crystal & space group & system & theory & remark & surface energy [J/m²] \\
\hline
(1 1 $\bar{1}$)-oriented M'-HoTaO$_{4}$ surface & - & - & r²SCAN & - & 1.01 \\
(1 1 1)-oriented UTc$_{3}$C surface & Pm$\bar{3}$m, #221 & - & GGA-PBEsol & - & 2.79 \\
(2 1 1)-oriented rock-salt MnTe surface & Fm$\bar{3}$m, #225 & - & r²SCAN+rVV10 & perhaps lowered by a distortion & 0.58 \\
(1 0 0)-oriented B1 NaI surface & - & - & r²SCAN+rVV10 & - & 0.20 \\
(1 3 0)-oriented Nb$_{3}$GeC surface & Cmcm, #63 & - & r²SCAN & - & 1.77 \\
tetragonal PrPd5Al2 (1 0 1) & No. 139 & - & r²SCAN & - & 1.49 \\
(0001)-oriented Li$_{2}$CdB$_{2}$ surface & P$\bar{6}$m2, #187 & - & r²SCAN & - & 0.45 \\
(3 3 1)-oriented zinc-blende BAs surface & - & - & r²SCAN & may be polar & 1.90 \\
tetragonal PrPd2Si2 (1 0 4) & No. 139 & - & r²SCAN & - & 1.40 \\
(1 0 0)-oriented TaNiB$_{2}$ surface & Pnma, #62 & spin-restricted & r²SCAN & - & 3.19 \\
(11$\bar{2}$1)-oriented BeTe surface & P6$_{3}$mc, #186 & - & r²SCAN & may be polar & 0.58 \\
(3 1 2)-oriented Nb$_{12}$AlSiSb$_{2}$ surface & Fm$\bar{3}$, #202 & - & GGA-PBEsol & - & 2.25 \\
(2 1 0)-oriented rock-salt SnSe surface & - & - & r²SCAN+rVV10 & perhaps lowered by a distortion & 0.33 \\
NiMnF6 & R-3 & (0001) surface & r²SCAN+U & - & 0.61 \\